First-principles data

compound; symmetry; case; theory; remark; result
F8 Hf1 Sn2; -; 2D sheet; HISS; -; electron affinity χ 1.3 eV
tetragonal Ga2 S4 Zn1; #111; phosphorus on the sulfur site, substitution level 1/16; LDA; -; theoretical occupied-unoccupied gap 0.350 eV
rhombohedral In1 Mn2 O6 Ta1; #146; neutral tantalum antisite on the manganese site (6-fold site), 40 atoms per supercell, pure elements as reference; r2SCAN; -; defect formation energy 1.9 eV
rhombohedral Co6 Ti7; #166; neutral oxygen at an interstitial site, 52-atom simulation cell, Co-rich chemical potentials; r2SCAN+rVV10; -; defect formation energy -2.9 eV
tetragonal Ni4 Pd1 (110); #87; 12.0 Å thick; HSE03; -; theoretical band-gap energy 0.0 eV
orthorhombic RuB2; -; lutetium on the ruthenium site, substitution level 1/8; TM; -; average DOS within approximately ±0.4 eV of the Fermi level 0.284 states/eV per atom
tetragonal B2 Hf3; #127; -; mBEEF; -; average DOS within approximately ±0.4 eV of the Fermi level 0.763 states/eV per atom
hexagonal Ba1 Cu3 Pd2; #191; silver on the palladium site, substitution level 1/12; r2SCAN; -; ΔE_sub 0.6 eV
FeCo2Pt; P4mm; (110) surface, 7.4 Å film; optB86b-vdW; doubtful: it includes the strain energy of another functional's geometry; surface formation energy 2.6 J m⁻²
monoclinic K2 S4 Sb1 Y1; #10; neutral sulfur vacancy (next to 2 Sb and 1 Y), 32 atoms per supercell, pure elements as reference; PET-OMat-S (machine-learned potential); -; defect formation energy 2.6 eV
Fe5 Ni1; -; (010)-oriented slab, parent-cubic {110} orientation, thickness of about 15 Å, with replacement of the outermost iron by chromium; PBEsol; doubtful; electron work function 4.0 eV
tetragonal As1 Cu1 Pd1 Sb1 Sr1; #129; -; PET-OMat-S (machine-learned potential); -; "c44 23.97 GPa; ν_VRH 0.363; polycrystalline longitudinal sound velocity 3.839 km/s; shear sound speed (polycrystalline) 1.781 km/s; θD from elastic constants 214.9 K"
triclinic Ge2 Sb1 Se3 Y6; #2; neutral germanium vacancy, 36 atoms per supercell, pure elements as reference; PET-MAD-S 1.6 (machine-learned potential); -; defect formation energy 2.9 eV
triclinic As2 F12 Zn1; #2; bromine on the fluorine site (site 6 of 6), substitution level 1/36; HSE06+D3(BJ); -; "theoretical widest band gap in the vicinity of the Fermi level 3.347 eV; theoretical occupied-unoccupied gap 3.347 eV"
GaAl3As3Sb; P3m1; (11-20) surface, 10.2 Å film; HISS; -; theoretical minimum vertical band gap 2.064 eV
monoclinic Nb5 Ru1; #12; -; optB88-vdW; -; average DOS within approximately ±0.4 eV of the Fermi level 0.806 states/eV per atom
Pt5PdCu4; P4/mmm; (110) surface, 5.8 Å film; PBEsol; -; electron work function 5.4 eV
Y3Pt2Au3; P31m; -; PBEsol; -; "a-axis length 7.240 angstrom; unit-cell parameter c 3.654 angstrom"
CaNbRh2; P4/mmm; (110) surface, 8.9 Å film; MACE-MPA-0 (machine-learned potential); -; surface formation energy 1.1 J m⁻²
tetragonal La1 Ni2 P1 Sn1 (100); #129; 6.4 Å thick; SevenNet-0 (machine-learned potential); -; surface formation energy 0.9 J m⁻²
hexagonal Fr1 Lu1 S2; #194; hafnium on the lutetium site, substitution level 1/8; vdW-DF2; -; "theoretical widest band gap in the vicinity of the Fermi level 1.738 eV; theoretical occupied-unoccupied gap 0.000 eV"
trigonal Al5 In1 N5 P1; #156; -; r2SCAN; -; average DOS within approximately ±0.4 eV of the Fermi level 0.042 states/eV per atom
tetragonal Ru4 Ti5 Zn1; #123; -; r2SCAN; -; average volume per atom 15 A^3/atom
YSc3Al4; Im-3m; -; r2SCAN; -; "ρ 3.393 g/cm3; mean nearest-neighbour distance 2.976 angstrom; a-axis length 6.873 angstrom; average distance from Y to its 8 nearest neighbors 2.976 angstrom; average distance from Sc to its 8 nearest neighbors 2.976 angstrom"
Cu1 I1; -; neutral copper vacancy in a sheet, supercell of 36 atoms; optPBE-vdW; -; "theoretical widest band gap in the vicinity of the Fermi level 2.107 eV; theoretical occupied-unoccupied gap 0.000 eV"
orthorhombic As1 Ca1 Li1 (001); #62; 11.8 Å thick; r2SCAN; -; electron affinity χ 1.6 eV
hexagonal Al1 Ga2 Y6 (10-10); #189; 6.7 Å thick; r2SCAN; -; "mean nearest-neighbour distance 2.947 angstrom; film thickness t from the outermost nuclear positions 5.381 angstrom; minimum atomic pair distance r_min 2.894 angstrom"
orthorhombic Au1 Bi1 K2; #63; -; r2SCAN+D3(BJ)-ATM; -; "theoretical widest band gap in the vicinity of the Fermi level 1.213 eV; theoretical occupied-unoccupied gap 1.213 eV"
tetragonal As1 Cu1 Zr4 (101); #124; 6.2 Å thick; r2SCAN+SOC; -; average DOS within approximately ±0.2 eV of the Fermi level 1.149 states/eV per atom
orthorhombic Be1 Se3 Te2 Zn4; #44; aluminum on the zinc site (site 2 of 4), substitution level 1/12; HSE06; -; ΔE_sub 1.6 eV
monoclinic Al1 As3 In4 Sb2 (010); #8; 4.4 Å thick; PBEsol; -; electron affinity χ 3.7 eV
trigonal Al1 Ca1 H1 Si1 (11-20); #156; 8.2 Å thick; r2SCAN; -; surface formation energy 1.0 J m⁻²